DFT results

Compound, Symmetry, Functional, Formation energy per atom [eV per atom]
rhombohedral Hf2 Mg1 N1, R3m, RPA@r2SCAN, -0.8
Y2Si2O7, P21/m, DFT (r2SCAN), -3.5